Computed values

Q: What does PBE give for a (001) slab of HfC (thickness ≈ 12 Å, Zr substituted for the outermost Hf)?
A: The work function φ is 3.9 eV.

Q: What does PBEsol give for a (0001) slab of In (thickness ≈ 14 Å, Bi substituted for the outermost In)?
A: The work function φ is 4.0 eV.